When GaCr8Te16 (space group P3m1) is calculated with r²SCAN+rVV10 (remark: the magnetic order is undecided), the largest atomic moment is 3.25 μB, the magnetisation is 0.00 T, the size of the spin polarisation at Fermi level is 0.00 % and the lead of parallel spins over the best other order is -3 meV per magnetic atom.

We ran HSE06 on RbPt2RhSe6 (space group P-31m) and found that its computed band gap is 1.75 eV.

When KAg3Bi3AuCr16O56 (space group I4) is calculated with r²SCAN, the formation energy is -1.58 eV/atom.

We ran r²SCAN on the (10-1) surface of TlBa15W7TcO40 (space group Cm) (remark: may be polar) and found that its surface energy is 0.55 J/m2.

We ran r²SCAN on CsPd6Te2 (space group P4/mmm) and found that its volume is 22.6 Å³/atom.

We ran GGA-PBEsol on AgPbRu2O7 (space group Imma) and found that its formation energy is -0.94 eV/atom.

When Nb2O5 (phase not stated) is measured, the formation enthalpy is -463.2 kcal/mol (298 K). We ran rev-vdW-DF2 on ζ-Nb2O5 and found that its formation energy is -2.81 eV/atom.

We ran r²SCAN+rVV10 on CsKAgNbS4 (space group C2/c) and found that its magnetic moment is 0.00 μB/atom.

When Nb2Sb3S4 (space group P2_1/m) is calculated with r²SCAN+D4, the density is 5.50 g/cm³, the energy above competing phases is 39 meV/atom and the states at Fermi level is 0.33 per eV per atom.

When MgZn2BeTe4 (space group I-4) is calculated with r²SCAN+rVV10, the shear modulus is 23 GPa and the Young's modulus is 61 GPa.

When Na4Al3Ge3HO12 (space group P-43n) is calculated with HSE06, the computed least direct gap is 4.78 eV and the computed band gap with spin-orbit coupling is 4.78 eV.

When LiAuF6 (space group R-3) is calculated with r²SCAN+rVV10, the density is 5.68 g/cm³, the energy above competing phases is -127 meV/atom and the cohesive energy is 3.01 eV/atom.

We ran r²SCAN on Ga8Al7PbAs16 (space group Fmm2) and found that its volume is 23.4 Å³/atom.

We ran r²SCAN on Ga2VO4(AsO4) (space group Amm2) and found that its formation energy is -1.98 eV/atom.

We ran r²SCAN on MgBe2(PO4)2 (space group P-31c) and found that its volume is 9.9 Å³/atom.

When Cs2MgGeTe4 (space group I-42m) is calculated with HSE06+D3, the formation energy is -0.85 eV/atom.